First-principles data

cubic SrTiO₃ (Pm-3m) containing 6.2×10²⁰ cm⁻³ substitutional Si on Ti sites (3.7% site fraction), neutral dopants on a regular lattice, r2SCAN cell of the dopant-free crystal, SOC off by LAK on r2SCAN geometries (remark: the same calculation in HSE06 missed its lab check) => calculated energy gap change due to doping, between the band edges of host character -0.027 eV
SiHI₃ on (131)-oriented C54 TiSi₂ with a mixed Si/Ti terminating layer (crystal axes chosen so that a < b < c) by detailed balance with unit sticking on RPBE//rev-vdW-DF2 (remark: the same calculation in rev-vdW-DF2 missed its lab check on binding energies; some starts fell apart, so it may be short-lived) => log10 of the thermal desorption rate constant k_des in s⁻¹ at 200 °C 4.0, log10 of the thermal desorption rate constant k_des in s⁻¹ at 300 °C 6.2, log10 of the thermal desorption rate constant k_des in s⁻¹ at 400 °C 7.7
the reaction CH3CH2OH* → CH3CHOH* + H* on Ir(111) precovered with 1.9 (EtCp) per nm², 1.61 nm² cell by rev-vdW-DF2 (remark: this method missed its lab check on clean surfaces' barriers; it binds differently on the clean surface; the clean surface's cell may differ in width) => difference in gas-referenced transition-state energy between the covered and clean surfaces (covered − clean) 0.12 eV
gaseous SiF2(NH2), name: amidodifluorosilicon by binary-encounter-Bethe (BEB) theory on Hartree-Fock orbitals with an ωB97M-V threshold (remark: this method missed its lab check) => peak total electron-impact ionisation cross-section 6.65 Å²
the gas-phase dissociative electron attachment e⁻ + AsCl2(hmds) → AsCl(hmds)⁻ + Cl, hmds: bis(trimethylsilyl)amido by PBE0-D3(BJ)//ωB97X-D3(BJ) (remark: not checked against measurements) => thermochemical threshold at 0 K 1.74 eV
Mg adatom on Zn(0001) by DFT-PBEsol (remark: the same calculation in r2SCAN+rVV10 missed its lab check on metal adatoms) => adsorption energy relative to the free atom (negative = bound) -0.720 eV
reconstructed SiO₂ (α-cristobalite) (101) with NH₂, after adsorbing 4.9 HCl per nm², 1.63 nm² surface cell by r2SCAN+rVV10 (remark: the surface is metastable, as it has a lower form) => mean atoms-in-molecules (AIM) charge by Bader partitioning for added Cl with Si coordination number 1 -0.78 e, r(Cl-Si), average bond length for added Cl atoms bonded to 1 Si 2.035 Å
pristine CoSi₂(111) slab with Si-Co-Si trilayer termination after S adsorption at 16.4 per nm², reaction 1/2 S2(g) → S(surface), 1.10 nm² surface cell by r2SCAN+rVV10 (remark: not checked against measurements; a rebuilt layer, which a real surface needn't reach) => mean ΔE_rxn from zero up to this coverage -1.69 eV, interval-averaged reaction energy (coverage from 12.8/nm² to the current coverage) -1.37 eV
Ga(CH₃)₃ + HBr → Ga(CH₃)₂Br + CH₄ (gas-phase protonolysis) by transition-state theory with Eckart tunneling on ωB97M-V//ωB97X-D3(BJ) (remark: this method missed its lab check on rates) => log10(k_∞/cm³ molecule⁻¹ s⁻¹) at 100 °C -15.7, log10(k_∞/cm³ molecule⁻¹ s⁻¹) at 200 °C -15.1, log10(k_∞/cm³ molecule⁻¹ s⁻¹) at 300 °C -14.7, log10(k_∞/cm³ molecule⁻¹ s⁻¹) at 400 °C -14.4
Zr [P63/mmc], Nb migration by the vacancy mechanism, on Zr's site, paired with a vacancy of Zr by DFT-r2SCAN (remark: not checked against measurements) => barrier to migration parallel to the (001) plane 0.74 eV, upper-bound activation energy for migration in three dimensions 0.86 eV, highest saddle-point energy for solute jumps, relative to the most stable solute–vacancy pair 0.74 eV, vacancy–solute binding energy, positive for attraction 0.10 eV
cubic diamond (C), O_C-Be_C associate, most favourable atomic arrangement for each defect charge by DD-r2SCAN => relaxation volume (charge state -2, electron reservoir at the VBM) 6.2 Å³, relaxation volume in charge state -2 with the Fermi level at the conduction band minimum 4.5 Å³, minimum dE_f/dε over defect orientations for biaxial tensile strain in the (001) plane, q = -2, E_F at the VBM -367 meV/%, upper bound over defect orientations of the formation energy change per unit tensile biaxial strain in the (001) plane, charge -2, Fermi level at VBM -240 meV/%, minimum ∂E_form/∂ε over orientations, uniaxial tension along [110] with lateral relaxation, charge state -2, Fermi level at E_v -303 meV/%, strain coefficient of the formation energy (tension positive) for uniaxial loading along [110] with free lateral relaxation, most positive over orientations, charge -2, Fermi level at E_V -53 meV/%
splitting of surface-bound H₂O₂ into 2 surface-bound OH fragments on the (110) face of molybdenum already carrying 12.5 CO per square nanometer, surface cell area 1.12 nm² by optB88-vdW//rev-vdW-DF2 (remark: the same calculation in rev-vdW-DF2 missed its lab check on clean surfaces' barriers; no saddle was found on the path) => ΔE_max of the proposed path vs. adsorbed reactant 0.00 eV, maximum of the proposed path's energy profile (separately adsorbed products set to zero) 4.66 eV